Calculated properties

Within hybrid DFT (HSE06), an Ag atom occupying a Rh lattice site (Ag_{Rh}) in L12 Rh3Ti (1 in 24) is found to have a ΔE_sub of 1.4 eV.